(100) tetragonal Pd$_{2}$Ni surface (#139), 5.4 Å film
functional: r2SCAN
average DOS within approximately ±0.2 eV of the Fermi level: 0.781 states/eV per atom
spin polarization near E$_{F}$: -59.86 %
maximum local spin moment: 1.200 μB